Simulation summary

Zn$_6$Cu$_5$Ir in Cmmm, orthorhombic was studied in r2SCAN meta-GGA, where its maximum ρλ over the transport axes equals 13.7 ×10⁻¹⁶ Ω m².
Within r2SCAN meta-GGA, OsZrAs in P-62m, hexagonal is found to have a maximum ρλ over the transport axes of 34.3 ×10⁻¹⁶ Ω m².
Within r2SCAN meta-GGA, Pd5Bi3 in Cmcm is found to have a maximum ρλ over the transport axes of 19.5 ×10⁻¹⁶ Ω m².
GaVPt$_2$ in P4/mmm, tetragonal was studied in r2SCAN meta-GGA, where its maximum ρλ over the transport axes equals 31.9 ×10⁻¹⁶ Ω m².
Within r2SCAN meta-GGA, Ba8CaAu4 in C2/m is found to have a maximum ρλ over the transport axes of 55.9 ×10⁻¹⁶ Ω m² and a charge-current spin polarization P$_j$ of -7 %.
Within r2SCAN meta-GGA, Al$_2$AgLaSi in I4mm, tetragonal is found to have a maximum ρλ over the transport axes of 39.8 ×10⁻¹⁶ Ω m².
Within r2SCAN meta-GGA, Pt$_5$MnMg$_6$ in Immm, orthorhombic is found to have a maximum ρλ over the transport axes of 22.6 ×10⁻¹⁶ Ω m² and a charge-current spin polarization P$_j$ of 33 %.
Within r2SCAN+rVV10, YLa$_2$Te$_4$ in Imma, orthorhombic is found to have a maximum ρλ over the transport axes of 40.9 ×10⁻¹⁶ Ω m².
Ga$_8$IrZr$_2$ in P4/mmm, tetragonal was studied in r2SCAN meta-GGA, where its maximum ρλ over the transport axes equals 24.5 ×10⁻¹⁶ Ω m².
Within r2SCAN meta-GGA, Zn$_4$Cu$_4$Ca in I4/m, tetragonal is found to have a maximum ρλ over the transport axes of 13.7 ×10⁻¹⁶ Ω m².
PtRu$_2$Y$_5$ in I4/mcm, tetragonal was studied in r2SCAN meta-GGA, where its maximum ρλ over the transport axes equals 31.4 ×10⁻¹⁶ Ω m² and its charge-current spin polarization P$_j$ equals -2 %.
TaY$_3$N$_4$ in Cmmm, orthorhombic was studied in r2SCAN meta-GGA, where its maximum ρλ over the transport axes equals 17.3 ×10⁻¹⁶ Ω m².